Computed values

Crystal, Space group, Functional, Remark, DOS near EF (about ±0.2 eV) [states/eV per atom]
AuCoLa2C, "P4/mmm, #123", PBEsol, "doubtful: the average over energy may be far from the value at the Fermi level itself, and can even change the other way", 0.561